First-principles data

compound; space group; system; theory; remark; result
VMnP2; Pmc21; -; DFT-r2SCAN; the magnetic order is undecided; magnetic moment 0.5 μB per atom
NaAgZn2As2; P4/nmm; nonmagnetic calculation; DFT-r2SCAN; -; volume 20 Å³ per atom
TiCrAs2; P-3m1; -; DFT-PBEsol; -; formation energy -0.6 eV per atom
KScS2; R-3m; -; DFT-HSE06; -; formation energy -2.0 eV per atom
Cs2LiCo(CN)6; Fm-3m; -; DFT-r2SCAN; -; formation energy -0.3 eV per atom
Ba2Pb2Al2O7; P-3; -; DFT-r2SCAN; -; theoretical least direct gap 3.64 eV
TlLuCdTe3; Cmcm; -; DFT-HSE06; -; theoretical band gap 1.8 eV
TcI2Cl2; P2/c; -; r²SCAN+rVV10; -; "density 4.60 g/cm³; energy above competing phases 4 meV/atom; cohesive energy 3.06 eV/atom"
La5Sn3C; P63/mcm; -; DFT-r2SCAN; -; magnetic moment 0.1 μB per atom
Sm2Bi; P-62m; -; DFT-PBEsol; -; PBEsol gap of the bands other than f, at the valence in the Hubbard-I limit 0.0 eV
Ba2Bi2O5; C2/m; -; DFT-r2SCAN; -; magnetic moment 0.0 μB per atom
Cs2AsBrCl4; I4mm; -; DD-RSH-CAM with spin-orbit coupling; -; theoretical excess of the least direct gap over the band gap by DD-RSH-CAM 0.17 eV